First-principles data

r2SCAN predicts that Ag2CoCr2S6 (No. 12) has a C44 of 3.5 GPa, a C55 of 4.6 GPa, a C66 of 38.0 GPa, a C15 of 2.9 GPa, a C25 of 3.7 GPa and a C35 of 16.3 GPa. r2SCAN gives K4ZnW3O12 (P-1) a C24 of -0.5 GPa, a C25 of 2.4 GPa, a C26 of 4.2 GPa, a C34 of 7.1 GPa, a C35 of 4.9 GPa and a C36 of -1.1 GPa.